MACE-MPA-0 (machine-learned potential) run on CsCl-type IrAl, Sb_Al, substitution level 1/16 finished: energy of substitution = 3.48 eV
PET-OMat-S (machine-learned potential) run on tetragonal Cu4 Te4 Ti1 (I-42m, #121), P_Te, substitution level 1/16 finished: energy of substitution = 0.30 eV
r2SCAN+rVV10 run on tetragonal Ag1 Al1 Hg2 S4 (I-42m, #121), Sb_Hg, substitution level 1/8 finished: energy of substitution = 1.91 eV
optB86b-vdW run on δ-Pd₂Al₃, Tl_Al (11-fold site), substitution level 1/27 (remark: doubtful: it includes the strain energy of another functional's geometry) finished: energy of substitution = 1.63 eV